First-principles data

HSE06 ΔSCF on r2SCAN+rVV10 geometries run on clean (0001) face of Al2O3 in the alpha phase, surface Al atom (bonded to 3 O, and to Cl of the adsorbate; 0.4 Å above the adsorbate-free surface's top heavy atom; one of 3 alike) beside the adsorbed product of the step MoCl5 → MoCl4* + Cl*, at a coverage of 0.73/nm² (remark: its lab check passed, but had no case like this; its calibration, in a metal, may not carry over; the product may have lower forms) finished: BE(Al 2p3/2) relative to E_vac of the surface prior to adsorption (single-line experimental calibration) = 78.96 eV